DFT results

According to HSE06 hybrid DFT, the neutral point defect O_i in Co4WNb [P-3m1, #164] (36-atom simulation cell) has a density of states within about 0.4 eV of the Fermi level of 0.731 states/eV per atom.
According to SevenNet-0 (machine-learned potential), the neutral point defect V_N (site 2 of 3) in NbLaSr2N4 [Pmn21, #31] (32-atom cell, μi = μi(pure element)) has a formation energy of 2.65 eV.